Within rev-vdW-DF2, Al/Sc-terminated Al3Sc(111) with adsorbed CH3Br is found to have a shortest bond from adsorbate Br to surface Sc of 2.81 Å, a C-H bond length within the adsorbate of 1.09 Å and a C-Br bond length within the adsorbate of 1.99 Å.
Within PBEsol ΔSCF on r2SCAN+rVV10 geometries, a surface N atom (bonded to 2 Si, and to Si of the adsorbate; 1.4 Å below the adsorbate-free surface's top heavy atom) beside the adsorbed product of the step N-H* + N-Si(SiCl3)Cl2* → (N)2Si(SiCl3)Cl* + HCl (earlier: Si2Cl6 binds at N-H and loses Cl as HCl; SiCl3 = trichlorosilyl) on β-Si3N4(0001) (6.0 NH2/nm², 6.0 NH/nm²) (coverage 0.67 per nm²) (remark: its lab check passed, but had no case like this; the product may have lower forms) is found to have a core-level N 1s binding energy (from the vacuum level of the adsorbate-free surface, calibrated to one measured line) of 401.17 eV and a core-level N 1s binding-energy shift (relative to the substrate's own line) of 0.62 eV.